{"formula": "PtCo4WNb2", "sg": "Pmmm, #47", "xc": "PET-OMat-S (machine-learned potential)", "formation energy [eV/atom]": -0.12}
{"formula": "AuCu7", "sg": "P-6m2, #187", "xc": "SevenNet-l3i5 (machine-learned potential)", "elastic constant C44 [GPa]": 32.57, "Poisson's ratio (Hill average)": 0.404, "longitudinal speed of sound in a polycrystal [km/s]": 4.343, "transverse speed of sound in a polycrystal [km/s]": 1.747, "elastic Debye temperature [K]": 252.4}
{"formula": "Co4PtAl5", "sg": "P4/mmm", "case": "-1.6% biaxial strain in the (001) plane", "xc": "SG4", "density of states within about 0.2 eV of the Fermi level [states/eV per atom]": 0.309, "energy relative to the unstrained cell [meV/atom]": 5.406, "mean in-plane stress, positive in tension [GPa]": -4.691}
{"formula": "ZrO2", "sg": "Pca21", "case": "+1.5% shear strain between [010] and [100]", "xc": "mBJ", "mean electron effective mass [m_e]": 1.43}